Computed values

gas-phase dissociative ionization e⁻ + Mo(NtBu)2H2 → Mo(NtBu)H2 + NtBu⁺ (rearranged) + 2 e⁻ / PBE0-D3(BJ)//ωB97X-D3(BJ) (remark: not checked against measurements; the double hybrid and the other functionals disagree) / 0 K thermochemical threshold energy 10.83 eV
gaseous HfCl3(dmp)⁻, doublet, anion of: trichloro(3-dimethylaminopropyl)hafnium / ωB97X-D3(BJ) / minimum Hf–Cl distance between central atom and ligand 2.430 angstrom / longest center-to-ligand Hf–Cl distance 2.503 angstrom / center-to-ligand Hf-C separation 2.289 angstrom / Hf–N interatomic distance 2.495 angstrom / smallest carbon–hafnium–chlorine angle 93 deg / largest ∠C–Hf–Cl 148 deg